DFT results

trigonal SnZrS3Se (P3m1), -2.4% isotropic strain within the (0001) plane / PBE+D3(BJ) / out-of-plane strain ε⊥ for the (0001) orientation: 1.273 %
rhombohedral Ga4Fe6Li (R-3m), -1.5% isotropic strain within the (0001) plane / PBEsol / out-of-plane strain ε⊥ for the (0001) orientation: 0.602 %
Ga4Se3S (P3m1), -2% biaxial strain in the (0001) plane / PBE+D3(BJ) / out-of-plane strain ε⊥ for the (0001) orientation: 1.239 %
rhombohedral ordered CdSe0.2Te0.8 (R3m), -1.2% isotropic strain within the (0001) plane / PBEsol / out-of-plane strain ε⊥ for the (0001) orientation: 1.040 %
rhombohedral AlInSc2N4 (R3m), +1% isotropic strain within the (0001) plane / PBEsol / out-of-plane strain ε⊥ for the (0001) orientation: -0.454 %
trigonal ordered Cd0.5Zn0.5Se (P3m1), +0.5% isotropic strain within the (0001) plane / PBEsol / out-of-plane strain ε⊥ for the (0001) orientation: -0.361 %
trigonal ordered Mg0.25Zn0.75O (P3m1), -1.2% isotropic strain within the (0001) plane / PBEsol / out-of-plane strain ε⊥ for the (0001) orientation: 1.249 %
hexagonal VHf7 (P-6m2), +1% isotropic strain within the (0001) plane / PBEsol (remark: doubtful) / out-of-plane strain ε⊥ for the (0001) orientation: -0.926 %
InGaPAs (R3m), +1% biaxial strain in the (0001) plane / PBE / out-of-plane strain ε⊥ for the (0001) orientation: -0.476 %
rhombohedral AgCoMo3Nb3 (R3), +0.75% isotropic strain within the (0001) plane / PBE / out-of-plane strain ε⊥ for the (0001) orientation: -0.914 %
rhombohedral LaBa2SbO6 (R-3), +2% isotropic strain within the (0001) plane / PBE / out-of-plane strain ε⊥ for the (0001) orientation: -1.736 %
trigonal NiCoNa2O4 (P-3m1), +0.8% isotropic strain within the (0001) plane / PBEsol / out-of-plane strain ε⊥ for the (0001) orientation: -0.518 %
AlB2-type yttrium diboride, -2% isotropic strain within the (0001) plane / PBE / out-of-plane strain ε⊥ for the (0001) orientation: 1.017 %
trigonal AlGa5N6 (P31m), +4.5% isotropic strain within the (0001) plane / PBEsol / out-of-plane strain ε⊥ for the (0001) orientation: -2.188 %
trigonal Ga3InTe2Se2 (P3m1), +2% isotropic strain within the (0001) plane / PBE+D3(BJ) / out-of-plane strain ε⊥ for the (0001) orientation: -1.594 %
trigonal selenium (P3_221), -2.4% isotropic strain within the (0001) plane / PBE+D3(BJ) / out-of-plane strain ε⊥ for the (0001) orientation: 1.365 %
trigonal V2Nb3TaN6 (P3m1), -0.75% isotropic strain within the (0001) plane / r2SCAN / out-of-plane strain ε⊥ for the (0001) orientation: 0.257 %
InGaAl2N4 (P3m1), -2% biaxial strain in the (0001) plane / PBE / out-of-plane strain ε⊥ for the (0001) orientation: 0.990 %
rhombohedral Li8GeO6 (R-3), +0.8% isotropic strain within the (0001) plane / PBEsol / out-of-plane strain ε⊥ for the (0001) orientation: -0.481 %
Mo4SSe7 (P3m1), -2% biaxial strain in the (0001) plane / r2SCAN+D3(BJ) / out-of-plane strain ε⊥ for the (0001) orientation: 0.913 %
hexagonal TaBiSe4 (P-6m2), -3% isotropic strain within the (0001) plane / PBE+D3(BJ) / out-of-plane strain ε⊥ for the (0001) orientation: 1.728 %
rhombohedral cadmium metastannate, -1.5% isotropic strain within the (0001) plane / PBEsol / out-of-plane strain ε⊥ for the (0001) orientation: 1.702 %
hexagonal ordered Hf0.5Zr0.5 (P-6m2), -3% isotropic strain within the (0001) plane / r2SCAN / out-of-plane strain ε⊥ for the (0001) orientation: 2.132 %
CuInTe2 (R3m), +1.6% biaxial strain in the (0001) plane / PBEsol / out-of-plane strain ε⊥ for the (0001) orientation: -1.016 %